Simulation summary

Task: estimate the r2SCAN+rVV10 result for Ba2SnTe2S2 [P21/m].
Answer: m_h* (∥ b) 0.30 mₑ, hole eff. mass (4° from ab-plane normal) 1.2 mₑ and valence-band hole effective mass at an angle of 4° to a 1.3 mₑ

Q: What does r2SCAN+rVV10 give for In3OCl7 [P3m1]?
A: The m* of holes parallel to the (001) plane is 6.4 mₑ and the hole mass parallel to the c-axis is 31 mₑ.